ZnO(0001) (wurtzite, hydroxylated, 5.6 bridging OH/nm²), surface Zn atom (bonded to 3 O, and to O of the adsorbate; 1.3 Å below the adsorbate-free surface's top heavy atom; Zn-O 1.96 to 2.00 Å, Zn-adsorbate O 1.93 Å) beside intact adsorbed acetic acid, 0.92 nm⁻² coverage; r²SCAN ΔSCF on r²SCAN+rVV10 geometries (remark: the slab has an unscreened polarization field; at best metastable, as a reacted form is lower; a bond of the surface opens); core-hole screening contribution to the Zn 2p3/2 BE shift relative to the substrate signal: 0.16 eV